MoBr4 adsorbed on Mo(110) precovered with 10.7 NH per nm², 1.12 nm² cell | RPBE//rev-vdW-DF2 (remark: the same calculation in rev-vdW-DF2 missed its lab check on clean surfaces; an adsorbed state may be short-lived; it may split as it lands; the clean surface was searched harder than the layer) | shift in adsorption energy vs. the clean surface (positive if weaker): 3.36 eV
AlH3(N(CH3)3) adsorbed on Rh(111) precovered with 2.5 Me-amd per nm², 1.57 nm² cell, Me-amd: N,N'-dimethylacetamidinate | optB88-vdW//rev-vdW-DF2 (remark: the same calculation in rev-vdW-DF2 missed its lab check on clean surfaces; it may split as it lands; the clean surface's cell may differ in width) | shift in adsorption energy vs. the clean surface (positive if weaker): 0.71 eV